Formula & Space group & Case & Method & Average DOS within approximately ±0.4 eV of the Fermi level [states/eV per atom] \\
\hline
hexagonal Y3Ge5 & P-62c, No. 190 & Lu(Y) center, 1 out of 12 & r2SCAN & 0.283 \\